DFT results

tetragonal barium metatitanate, under uniaxial strain of -0.5% in the [001] direction / vdW-DF-cx / strain energy per atom: 0.137 meV per atom / axial stress under uniaxial loading (tensile positive): -0.696 GPa
HfZrO4 (hafnium zirconate) (space group No. 115), +1.5% (100) biaxial strain / WC / strain energy per atom: 4.628 meV per atom / avg. in-plane stress (+ = tension): 4.122 GPa
WSeTe, isolated sheet, +3% in-plane biaxial strain / PET-OMat-S (machine-learned potential) / strain energy per atom: 22.23 meV per atom / mean in-plane 2D stress (positive = tensile): 3.222 N/m
Sn2Si4CGe5 (space group No. 1), [001]–[010] shear strain: +1.5% / GGA-PBE (remark: doubtful: it relaxed to a cell whose proportions differ from the given one's by over 8%) / strain energy per atom: 0.721 meV per atom / shearing stress: 0.716 GPa
wurtzite CdTe (space group P63mc), -0.5% uniaxial strain along [0001] / GGA-PBE / strain energy per atom: 0.188 meV per atom / axial stress under uniaxial loading (tensile positive): -0.252 GPa
Cd3Br4Cl2 (space group No. 2), -2.4% (100) biaxial strain / LDA / strain energy per atom: 6.519 meV per atom / avg. in-plane stress (+ = tension): -1.698 GPa
AlIn3O6 (space group R3), +1.6% biaxial strain in the (0001) plane / rev-vdW-DF2 / strain energy per atom: 6.195 meV per atom / avg. in-plane stress (+ = tension): 5.579 GPa
TaInK4Cl12 (space group No. 166), (0001) plane strained biaxially by +3%, remaining dimensions unchanged / PET-OMAD-S+D3(BJ) (machine-learned potential) / strain energy per atom: 5.106 meV per atom / avg. in-plane stress (+ = tension): 0.939 GPa
Zn5MgO6 (space group No. 156), under uniaxial strain of +2% in the [1-100] direction / PET-MAD-S 1.6 (machine-learned potential) / strain energy per atom: 1.686 meV per atom / axial stress under uniaxial loading (tensile positive): 2.401 GPa
Sn2NiAg5 (space group No. 25), +2% [100] uniaxial strain, lateral dimensions fixed / LDA (remark: doubtful) / strain energy per atom: 3.938 meV per atom
SiGe (space group No. 44), -2.25% (100) biaxial strain / Tersoff (force field) / strain energy per atom: 13.54 meV per atom / avg. in-plane stress (+ = tension): -4.652 GPa
Pd3Nb2Se8 (space group Pbam), -1% biaxial strain in the (001) plane / PET-MAD-S 1.6 (machine-learned potential) / strain energy per atom: 0.581 meV per atom / avg. in-plane stress (+ = tension): -0.400 GPa
zinc blende mercury(II) selenide, +4.5% (001) biaxial strain / PET-OMAD-S (machine-learned potential) / strain energy per atom: 11.61 meV per atom / avg. in-plane stress (+ = tension): 1.421 GPa
Cd4S3Se (space group No. 8), (001) plane strained biaxially by -4.5%, remaining dimensions unchanged / PET-OMAD-S (machine-learned potential) / strain energy per atom: 44.71 meV per atom / avg. in-plane stress (+ = tension): -6.833 GPa
PbZrO3 (space group P4mm), -0.75% biaxial strain in the (100) plane / CHGNet 0.3.0 (machine-learned potential) / strain energy per atom: 0.980 meV per atom / avg. in-plane stress (+ = tension): -1.397 GPa
TiZrN (space group No. 65), under uniaxial strain of -1% in the [010] direction / PET-OMAD-S (machine-learned potential) / strain energy per atom: 1.304 meV per atom / axial stress under uniaxial loading (tensile positive): -3.055 GPa
VHfO4 (space group No. 26), under uniaxial strain of +1% in the [001] direction / MACE-MPA-0 (machine-learned potential) / strain energy per atom: 0.327 meV per atom / axial stress under uniaxial loading (tensile positive): 0.563 GPa
matlockite-type calcium hydride bromide, (001) plane strained biaxially by +2%, remaining dimensions unchanged / SevenNet-l3i5+D3(BJ) (machine-learned potential) / strain energy per atom: 4.721 meV per atom / avg. in-plane stress (+ = tension): 1.887 GPa
cubic perovskite lanthanum aluminium oxide, under uniaxial strain of +3% in the [001] direction / PET-OMat-S (machine-learned potential) / strain energy per atom: 7.300 meV per atom / axial stress under uniaxial loading (tensile positive): 6.925 GPa
rhombohedral tungsten(IV) sulfide, under uniaxial strain of -1% in the [0001] direction / MACE-MPA-0+D3(BJ) (machine-learned potential) / strain energy per atom: 0.242 meV per atom / axial stress under uniaxial loading (tensile positive): -0.472 GPa
IrTe2 (iridium ditelluride) (space group No. 12), +1% (001) biaxial strain / PET-MAD-S 1.6 (machine-learned potential) / strain energy per atom: 2.547 meV per atom / avg. in-plane stress (+ = tension): 1.639 GPa
LuYLa4O9 (space group No. 8), (100) plane strained biaxially by +1%, remaining dimensions unchanged / MACE-MPA-0 (machine-learned potential) / strain energy per atom: 1.777 meV per atom / avg. in-plane stress (+ = tension): 1.769 GPa
TiSi (titanium monosilicide) (space group No. 65), under uniaxial strain of -1.6% in the [001] direction / GGA-PBE (remark: doubtful) / strain energy per atom: 1.931 meV per atom
TaVN2 (space group P-6), +0.75% uniaxial strain along [1-100] / PET-OMAD-S (machine-learned potential) / strain energy per atom: 0.608 meV per atom / axial stress under uniaxial loading (tensile positive): 2.634 GPa
cubic disilver oxide (space group No. 224), under uniaxial strain of +0.75% in the [110] direction / PET-MAD-S 1.6 (machine-learned potential) / strain energy per atom: -0.080 meV per atom / axial stress under uniaxial loading (tensile positive): -0.081 GPa
Si4C (space group No. 8), +1% (0001) biaxial strain / Tersoff (force field) / strain energy per atom: 2.355 meV per atom / avg. in-plane stress (+ = tension): 2.360 GPa
SnPbCs2I6 (space group No. 83), (001) plane strained biaxially by -3.6%, remaining dimensions unchanged / GGA-PBEsol / strain energy per atom: 16.56 meV per atom / avg. in-plane stress (+ = tension): -1.746 GPa
AlGa (space group No. 166), +1.5% (10-10) biaxial strain / MACE-MPA-0 (machine-learned potential) / strain energy per atom: 1.854 meV per atom / avg. in-plane stress (+ = tension): 1.116 GPa
Mg4Se3Te (space group No. 8), +1.5% (001) biaxial strain / PET-MAD-S 1.6 (machine-learned potential) / strain energy per atom: 2.347 meV per atom / avg. in-plane stress (+ = tension): 0.886 GPa
NbZrN2 (space group No. 187), under uniaxial strain of +3.6% in the [11-20] direction / PET-OMat-S (machine-learned potential) / strain energy per atom: 17.69 meV per atom / axial stress under uniaxial loading (tensile positive): 13.34 GPa
ZrCl (zirconium(I) chloride), isolated sheet, +1.6% in-plane biaxial strain / GGA-PBEsol / strain energy per atom: 5.004 meV per atom / mean in-plane 2D stress (positive = tensile): 1.965 N/m
Mg3PAs (space group No. 67), -2% (100) biaxial strain / GGA-PBEsol / strain energy per atom: 7.027 meV per atom / avg. in-plane stress (+ = tension): -2.554 GPa